Pt (platinum) in Fm-3m, cubic, Cl<sub>i</sub> migration, P_Cl<sub>2</sub> = 1 bar, hypothetical dilute solution with compound formation suppressed | r2SCAN + harmonic transition-state theory (remark: not checked against measurements; run without spin, though r2SCAN would give the crystal moments; the small cell strains the interstitial, raising its energy; the small cell strains the saddle, raising its energy) | log10 of the permeability in atoms/(m s) (100 °C) -67.4 | log10 of the permeability in atoms/(m s) (400 °C) -29.5 | log10 of the permeability in atoms/(m s) (800 °C) -11.8
α-cristobalite SiO<sub>2</sub>(101) surface with 4.9 single silanol groups per nm², band of the Si-O stretch of OH bonded to In and Si (mixed with the motion of the slab's own bonds; one mode per cell) at the reacting site after the step O-H* + InMe3 → O-InMe2* + CH4, in-plane cell area of 1.6 nm² | r2SCAN+rVV10 (remark: such values missed their lab check in r2SCAN+rVV10; the product may have lower forms) | harmonic wavenumber 862 cm-1 | harmonic wavenumber with D in place of H 862 cm-1
planar-constrained hexagonal h-AlN doped with Ge on 18.8% of cation sites and charge-balanced by 6.25% cation vacancies, fully relaxed Al<sub>36</sub>Ge<sub>9</sub>N<sub>48</sub> supercell, one special quasi-random structure | HSE06 on r2SCAN+rVV10 geometries (remark: not checked against measurements) | energy relative to the wurtzite phase 223.4 meV per formula unit
wurtzite GaN with 4.17% Mg and 4.17% Si on the cation sublattice, no applied stress, one quasirandom Ga<sub>44</sub>Mg<sub>2</sub>Si<sub>2</sub>N<sub>48</sub> supercell, lowest-energy route found for polarity inversion of 48 f.u., path unconstrained | DFT-PBEsol (remark: not checked against measurements) | switching barrier 112.0 meV per formula unit
[Zn(C<sub>2</sub>H<sub>7</sub>NO)(OH)(H<sub>2</sub>O)]⁺(aq), distorted tetrahedral, singlet, ligand bound by 1 alcohol OH and 1 amine N, protonated at coordinated alcohol O; ligand, in any protonation state: ethanolamine | ωB97M-V/SMD//B3LYP-D4 with no outer waters | HOMO energy -10.461 eV | LUMO energy (may be a diffuse state) 0.492 eV | continuum solvation energy -332.7 kJ/mol | dipole moment (about the center of mass) 8.59 D
the aqueous cleavage of the Ga-P bond of Ga(OH)2(H2O)-PH2 (a cluster model of GaP) by HF, 3 further explicit waters, etchant at 1 mol/L, a path on which the metal first binds the new group | DLPNO-CCSD(T)/CBS//B3LYP-D4 plus ωB97M-V/SMD solvation (remark: this method missed its lab check; the metal has fewer neighbors than in many solids, so may react far more easily than its film; the metal may hold too few waters; ωB97M-V's barriers on metals are below measured ones) | Gibbs energy barrier at 25 °C (largest rise from the reactants or any minimum reached first) 77.4 kJ/mol | log10 of the Eyring rate per bond in s⁻¹ (25 °C, 1 mol/L of etchant) -0.8
amorphous Si<sub>3</sub>N<sub>4</sub> with 4.3 NH<sub>2</sub> and 4.3 NH per 100 Å² of surface, reaction N-H* + Ru(tmm)(CO)3 → N-Ru(CO)3(tmm·H)* (Ru(tmm)(CO)3 = tricarbonyl(trimethylenemethane)ruthenium) at a full inhibitor layer of butanoic acid (bound by nPrCOOH + NH2* → C4H7O2* + NH3; 4.3 per nm²), cell footprint 1.16 nm², gas pressure set to 10 Pa | transition-state theory on optB88-vdW//r2SCAN+rVV10 (remark: not checked against measurements; from a constrained structure, not a true saddle; its edge-sharing tetrahedra may be unusually reactive; one patch of a glass that a learned potential made; the slab has a lower form; the true top may be higher; with estimated vibrations) | log10 of the rate constant of the reaction from the adsorbed state in s⁻¹ (250 °C) -11.0
Ga adatom on a free-standing 1H-WSe<sub>2</sub> monolayer containing a single top-layer Se vacancy, at the transition state for crossing the sheet | r2SCAN+rVV10 | deformation energy of the sheet 5.77 eV
Zr in P63/mmc, Ru migration by the interstitial mechanism | DFT-r2SCAN (remark: this method missed its lab check) | energy of the highest saddle above the substitutional guest 0.81 eV
Br⁻ production by DEA to gas-phase GeBrI<sub>3</sub> with GeI<sub>3</sub> as the neutral fragment | PBE0-D3(BJ)//ωB97X-D3(BJ) (remark: not checked against measurements) | thermochemical threshold energy at 0 K -0.37 eV
splitting of the silicon model compound SiH<sub>2</sub>(OH)-SiF<sub>3</sub> at the Si-Si bond by HF in water, extra explicit waters: 3, etchant: 1 M, mechanism: associative | r2SCAN-D4/SMD//B3LYP-D4 (remark: this method missed its lab check) | Gibbs energy of the product complex relative to the separated reactants (25 °C) -103.6 kJ/mol
intermetallic K<sub>2</sub>SnBi in Pbcm, orthorhombic, r²SCAN geometry, c < a < b setting | DFT-HSE06 (remark: without dispersion, so weakly bound layers or chains may lie too far apart; this method found a gap on its coarse mesh, which may be false) | ballistic conductance per area (across the (001) plane) 0.168 ×10¹⁵ S/m² | ballistic conductance per area (across the (100) plane) 0.0187 ×10¹⁵ S/m² | ballistic conductance per area (across the (010) plane) 0.0167 ×10¹⁵ S/m² | ballistic conductance per area (across the (110) plane) 0.0197 ×10¹⁵ S/m² | ballistic conductance per area (across the (101) plane) 0.123 ×10¹⁵ S/m² | ballistic conductance per area (across the (011) plane) 0.152 ×10¹⁵ S/m²
MoH(O)<sub>2</sub>F···AlH<sub>2</sub>F product complex formed by gas-phase ligand exchange between MoO<sub>2</sub>F<sub>2</sub> and AlH<sub>3</sub>, 2S+1 = 1 | ωB97M-V//ωB97X-D3(BJ) (remark: not checked against measurements) | enthalpy at 298 K relative to the separated reactants -222.3 kJ/mol
NbI* → Nb* + I* on Si-terminated NbSi<sub>2</sub>(10-12) | r2SCAN+rVV10//rev-vdW-DF2 (remark: the same calculation in rev-vdW-DF2 missed its lab check) | activation barrier from the adsorbed reactant 0.81 eV
gaseous ScEtCl2, name: dichloro(ethyl)scandium | ωB97M-V//ωB97X-D3(BJ) | C 2p share of the orbital emptied by vertical ionization 67 % | Sc 3d share of the orbital emptied by vertical ionization 14 % | H 1s share of the orbital emptied by vertical ionization 8 % | share of the orbital emptied by vertical ionization that lies outside the free atoms' occupied shells 5 % | root-mean-square radius of the orbital emptied by vertical ionization 1.5 Å
non-crystalline Ga-Zn oxide of metal composition Ga:Zn = 1:5, Zn atom (bonded to 5 O; to 4 O without the defect; 2.55 Å from the defect) at interstitial H (charge -1; as a hydroxyl; nearest metals Zn at 2.2 Å, Ga at 2.3 Å, Zn at 2.5 Å, Zn at 2.6 Å and Zn at 2.7 Å) | HSE06 on r2SCAN geometries (remark: such values missed their lab check; a learned potential made the glass; metals trap two of the electrons, and in HSE06 such forms are almost never as stable as charge +1; includes a lasting rearrangement of the glass) | quadrupole coupling C_Q of ⁶⁷Zn 23.2 MHz
low-density a-InGaZnO<sub>4</sub> (ρ = 5.24 g/cm³), Ga atom (bonded to 5 O; 3.09 Å from the defect) at an O vacancy holding one H (charge -1; as H on metal; the missing O was bonded to 2 In and 1 Zn; nearest metals In at 1.6 Å, In at 1.8 Å, Zn at 2.2 Å, Zn at 2.6 Å and In at 3.4 Å) | DFT-r2SCAN (remark: not checked against measurements; a learned potential made the glass; metals trap two of the electrons, and in HSE06 such forms are almost never as stable as charge +1; without the cell's charged background, about 0.2 eV higher per unit of positive charge; with the core hole its sign may differ) | initial-state Ga 1s binding-energy shift (relative to its element's mean in the defect-free film) -0.29 eV | initial-state Ga 1s binding-energy shift (relative to the same atom without the defect) 0.28 eV
free pair of neutral chlorine and mercury atoms, lowest electronic state identified | scalar-relativistic r2SCAN | highest occupied orbital energy (2.2 Å apart) -6.28 eV
gas-phase reaction Pt(MeCp)HMe2 → Pt(MeCp)Me + CH4 | transition-state theory on PBE0-D3(BJ) (remark: not checked against measurements; the saddle lies below the separated products; a ground state's spin is unsure) | log10 of the high-pressure rate constant in s⁻¹ (200 °C) 5.5 | log10 of the high-pressure rate constant in s⁻¹ (300 °C) 6.9 | log10 of the high-pressure rate constant in s⁻¹ (400 °C) 7.9
alpha-Al2O3 in R-3c, Mo on Al's site, neutral, 3 unpaired electrons, 1e20 defects/cm³, 300 K, relaxation-time approximation | r2SCAN + T-matrix and Boltzmann transport (remark: this method missed its lab check; leaves out scattering by the defect's spin or reorientation) | phonon frequency (below which 50% of the heat is carried) 4.1 THz | phonon mean free path (below which 50% of the heat is carried) 47 nm
MIM structure with a monoclinic HfO<sub>2</sub>(010) dielectric and TiN(001) electrodes, O atom (bonded to 2 Hf at 1.97 to 2.10 Å and 1 Ti at 2.08 Å; 3.0 Å from the defect's centre; 2.0 Å into the monoclinic HfO2(010) from the electrode's outer plane) at interstitial F (2.0 Å into the monoclinic HfO2(010) from the electrode's outer plane) in a stack | r2SCAN ΔSCF (remark: atoms' shifts narrowly missed their lab check; one small model of the interface; the stack has a lower, rebuilt form; includes a wider rearrangement of the stack; atoms move off their sites; the oxide's binding energies are probably too high) | core-level O 1s binding energy (from the Fermi level, calibrated to one measured line) 530.79 eV
B33 ZrNi in Cmcm, orthorhombic, r2SCAN-optimized geometry with lattice parameters a < c < b | DFT-HSE06 (remark: the lattice has imaginary phonons at 295 K in one or more functionals) | product ρλ of resistivity and mean free path (constant mean free path, along a) 12.9 ×10⁻¹⁶ Ω m² | product ρλ of resistivity and mean free path (constant mean free path, along b) 18.8 ×10⁻¹⁶ Ω m² | product ρλ of resistivity and mean free path (constant mean free path, along c) 20.9 ×10⁻¹⁶ Ω m² | product ρλ of resistivity and mean free path (constant mean free path, from the conductivity's mean over directions) 16.8 ×10⁻¹⁶ Ω m²
amorphous In-Ga-Zn oxide (In:Ga:Zn = 1:1:2), O atom (neighbours Zn at 1.96 Å (which has 4 O), In at 2.17 Å (4 O), In at 2.18 Å (6 O), In at 2.22 Å (5 O); 2.86 Å from the defect) at an O vacancy holding one H (charge +1; as H on metal; the missing O was bonded to 2 In and 2 Zn; nearest metals Zn at 1.9 Å, In at 2.1 Å, In at 2.5 Å, Zn at 3.0 Å and Ga at 3.4 Å) | LAK ΔSCF on r2SCAN geometries (remark: not checked against measurements; a learned potential made the glass; without the cell's charged background, about 0.2 eV higher per unit of positive charge) | core-level O 1s binding-energy shift (relative to its element's mean in the defect-free film) 0.43 eV
zinc-blende SiGe in F-43m, vacancy of Si, an ordered alloy, charge -3, spin 1/2, about C2v symmetry, nucleus: Ge with 3 Si at 2.43 to 2.47 Å, with the most spin, mean of 2 alike | PBEsol on HSE06 geometries | net spin on the atom (in its Voronoi cell) 0.135 electrons